{"formula": "orthorhombic PdO2", "sg": "No. 58", "xc": "DFT (r2SCAN)", "E_form [eV/atom]": -0.4}